Formula  System  Functional  Remark  Oxygen-17 quadrupolar coupling C_Q [MHz]
InGaZnO4 with an amorphous structure  O atom (bonded to 2 Ga and 1 Zn; to 1 In, 2 Ga and 2 Zn without the defect; 2.36 Å from the defect) at an O vacancy holding one H (charge +1; as H on metal; the missing O was bonded to 1 In and 3 Ga; nearest metals Ga at 2.0 Å, Ga at 2.3 Å, Ga at 2.4 Å, In at 2.5 Å and Ga at 3.7 Å)  HSE06 on r2SCAN geometries  such values missed their lab check; a learned potential made the glass  4.58